{"compound": "HgSbF₆", "space_group": "P4₂/mcm, #132", "method": "r2SCAN", "mercury electric field gradient (Vzz) [×10²¹ V/m²]": 1.61, "asymmetry parameter η of the Hg EFG tensor": 0.19, "Hg quadrupolar coupling magnitude [MHz]": 15.1, "highest-frequency Hg NQR line [MHz]": 7.59}
{"compound": "Y2Pt3AuGa4", "space_group": "P-4m2", "method": "r2SCAN", "gold electric field gradient (Vzz) [×10²¹ V/m²]": 6.49, "asymmetry parameter η of the Au EFG tensor": 0.00, "Au quadrupolar coupling magnitude [MHz]": 85.8, "highest-frequency Au NQR line [MHz]": 42.9}
{"compound": "AuAg₂Ca", "space_group": "Cmcm, #63", "method": "r2SCAN", "gold electric field gradient (Vzz) [×10²¹ V/m²]": 16.4, "asymmetry parameter η of the Au EFG tensor": 0.16, "Au quadrupolar coupling magnitude [MHz]": 218, "highest-frequency Au NQR line [MHz]": 109}
{"compound": "C₁₀H₁₄AuF₃N₅O₂P", "space_group": "P1̄, #2", "method": "r2SCAN+rVV10", "gold electric field gradient (Vzz) [×10²¹ V/m²]": -72.2, "asymmetry parameter η of the Au EFG tensor": 0.09, "Au quadrupolar coupling magnitude [MHz]": 955, "highest-frequency Au NQR line [MHz]": 478}
{"compound": "NbMnAu2", "space_group": "P4/mmm", "method": "r2SCAN", "gold electric field gradient (Vzz) [×10²¹ V/m²]": -9.05, "asymmetry parameter η of the Au EFG tensor": 0.00, "Au quadrupolar coupling magnitude [MHz]": 120, "highest-frequency Au NQR line [MHz]": 59.9}
{"compound": "PuAuCsTe₃", "space_group": "P2₁/m, #11", "method": "r2SCAN+rVV10", "gold electric field gradient (Vzz) [×10²¹ V/m²]": 7.94, "asymmetry parameter η of the Au EFG tensor": 0.78}
{"compound": "AuY₄S₂", "space_group": "Cmcm, #63", "method": "r2SCAN", "gold electric field gradient (Vzz) [×10²¹ V/m²]": -22.6, "asymmetry parameter η of the Au EFG tensor": 0.79, "Au quadrupolar coupling magnitude [MHz]": 298, "highest-frequency Au NQR line [MHz]": 164}
{"compound": "AuCoZr₃", "space_group": "C2/m, #12", "method": "r2SCAN", "gold electric field gradient (Vzz) [×10²¹ V/m²]": 4.82, "asymmetry parameter η of the Au EFG tensor": 0.61}
{"compound": "InIr₂Sc₃", "space_group": "P4/mmm, #123", "method": "r2SCAN", "iridium electric field gradient (Vzz) [×10²¹ V/m²]": 11.1, "asymmetry parameter η of the Ir EFG tensor": 0.00, "Ir quadrupolar coupling magnitude [MHz]": 219, "highest-frequency Ir NQR line [MHz]": 109}
{"compound": "GaIrNiNb", "space_group": "I4̄m2, #119", "method": "r2SCAN", "iridium electric field gradient (Vzz) [×10²¹ V/m²]": -4.26, "asymmetry parameter η of the Ir EFG tensor": 0.00, "Ir quadrupolar coupling magnitude [MHz]": 84.1, "highest-frequency Ir NQR line [MHz]": 42.0}
{"compound": "Sn₃PtPd₄Ba₂", "space_group": "P4̄m2, #115", "method": "r2SCAN", "platinum electric field gradient (Vzz) [×10²¹ V/m²]": 1.88, "asymmetry parameter η of the Pt EFG tensor": 0.00}
{"compound": "Al₄IrSr", "space_group": "Cmcm, #63", "method": "r2SCAN", "iridium electric field gradient (Vzz) [×10²¹ V/m²]": 6.88, "asymmetry parameter η of the Ir EFG tensor": 0.82}
{"compound": "PtPdNi₂", "space_group": "Pmmm, #47", "method": "r2SCAN", "platinum electric field gradient (Vzz) [×10²¹ V/m²]": 5.53, "asymmetry parameter η of the Pt EFG tensor": 0.56}
{"compound": "Zn₂Au₂Mg₃", "space_group": "Cmmm, #65", "method": "r2SCAN", "gold electric field gradient (Vzz) [×10²¹ V/m²]": -12.2, "asymmetry parameter η of the Au EFG tensor": 0.17, "Au quadrupolar coupling magnitude [MHz]": 161, "highest-frequency Au NQR line [MHz]": 80.8}
{"compound": "PtNi₃", "space_group": "P6₃/mmc, #194", "method": "r2SCAN", "platinum electric field gradient (Vzz) [×10²¹ V/m²]": -0.41, "asymmetry parameter η of the Pt EFG tensor": 0.00}
{"compound": "AlGa₂Y₅", "space_group": "I4/mcm, #140", "method": "r2SCAN", "aluminum electric field gradient (Vzz) [×10²¹ V/m²]": 0.64, "asymmetry parameter η of the Al EFG tensor": 0.00}